First-principles data

r²SCAN on HSE06 geometries run on wurtzite AlN in P63mc, Ga on Al's site next to Li on Al's site, charge +1, spin 3/2, about Cs symmetry, nucleus: N with 3 Al at 1.87 Å and 1 Li at 2.01 Å, 3.28 Å from the atom with the most spin finished: quadrupolar coupling constant CQ for nitrogen-14 = 1.61 MHz, spin density integrated over the atom's Voronoi cell = 0.294 electrons